First-principles data

DFT-r2SCAN predicts that Au3Zn2Sn2 in C2/m has a mean Bader atomic volume of gold of 22.4 Å³, a mean Bader atomic volume of zinc of 12.1 Å³ and a mean Bader atomic volume of tin of 25.6 Å³.
r²SCAN+rVV10 gives In$_9$SnTe$_6$ in I4/m, tetragonal a mean Bader atomic volume of indium of 26.1 Å³, a mean Bader atomic volume of tin of 23.5 Å³ and a mean Bader atomic volume of tellurium of 36.9 Å³.
DFT-r2SCAN predicts that ErNiAl2 in Cmcm has a mean Bader atomic volume of erbium of 16.4 Å³, a mean Bader atomic volume of nickel of 26.2 Å³ and a mean Bader atomic volume of aluminum of 13.1 Å³.
DFT-r2SCAN predicts that Ni$_3$PtN in Pm$\bar{3}$m, cubic has a mean Bader atomic volume of nickel of 9.2 Å³, a mean Bader atomic volume of platinum of 18.4 Å³ and a mean Bader atomic volume of nitrogen of 7.6 Å³.
r²SCAN+U gives double perovskite Ba2CoMoO6 a mean Bader atomic volume of barium of 21.0 Å³, a mean Bader atomic volume of cobalt of 9.1 Å³, a mean Bader atomic volume of molybdenum of 8.3 Å³ and a mean Bader atomic volume of oxygen of 12.3 Å³.
DFT-r2SCAN predicts that NiPtCuGa in F$\bar{4}$3m, cubic has a mean Bader atomic volume of nickel of 11.5 Å³, a mean Bader atomic volume of platinum of 18.4 Å³, a mean Bader atomic volume of copper of 10.4 Å³ and a mean Bader atomic volume of gallium of 10.8 Å³.
DFT-r2SCAN predicts that Y$_2$IrPtC in P4/mmm, tetragonal has a mean Bader atomic volume of yttrium of 14.4 Å³, a mean Bader atomic volume of iridium of 23.1 Å³, a mean Bader atomic volume of platinum of 30.5 Å³ and a mean Bader atomic volume of carbon of 11.5 Å³.
DFT-r2SCAN predicts that Pd$_2$PtAl in I4/mcm, tetragonal has a mean Bader atomic volume of palladium of 16.3 Å³, a mean Bader atomic volume of platinum of 20.1 Å³ and a mean Bader atomic volume of aluminum of 5.5 Å³.
DFT-r2SCAN predicts that Mg$_2$MnPt$_9$ in P4/mmm, tetragonal has a mean Bader atomic volume of magnesium of 4.9 Å³, a mean Bader atomic volume of manganese of 9.5 Å³ and a mean Bader atomic volume of platinum of 18.0 Å³.
r²SCAN+U predicts that Co3(PO4)4 in P21/c has a mean Bader atomic volume of cobalt of 8.1 Å³, a mean Bader atomic volume of phosphorus of 2.8 Å³ and a mean Bader atomic volume of oxygen of 16.0 Å³.
DFT-r2SCAN gives Tl$_2$F$_3$ in C2/m, monoclinic a mean Bader atomic volume of thallium of 25.3 Å³ and a mean Bader atomic volume of fluorine of 15.9 Å³.
DFT-r2SCAN gives FeAl$_6$Ge$_2$ in P$\bar{6}$2m, hexagonal a mean Bader atomic volume of iron of 29.8 Å³, a mean Bader atomic volume of aluminum of 9.4 Å³ and a mean Bader atomic volume of germanium of 28.1 Å³.
DFT-r2SCAN predicts that Mg8Pd2Sn3 in Cmmm has a mean Bader atomic volume of magnesium of 8.1 Å³, a mean Bader atomic volume of palladium of 47.3 Å³ and a mean Bader atomic volume of tin of 43.6 Å³.
r²SCAN+U+rVV10 predicts that PbMnH$_2$Cl$_8$ in C2/m, monoclinic has a mean Bader atomic volume of lead of 25.1 Å³, a mean Bader atomic volume of manganese of 8.3 Å³, a mean Bader atomic volume of hydrogen of 2.9 Å³ and a mean Bader atomic volume of chlorine of 29.3 Å³.
DFT-r2SCAN predicts that Gd2Sc2Ge2O in I4/mmm has a mean Bader atomic volume of gadolinium of 20.5 Å³, a mean Bader atomic volume of scandium of 10.9 Å³, a mean Bader atomic volume of germanium of 33.0 Å³ and a mean Bader atomic volume of oxygen of 12.1 Å³.
DFT-r2SCAN predicts that Ni2Pt3Ge in Cmmm has a mean Bader atomic volume of nickel of 10.1 Å³, a mean Bader atomic volume of platinum of 16.9 Å³ and a mean Bader atomic volume of germanium of 11.7 Å³.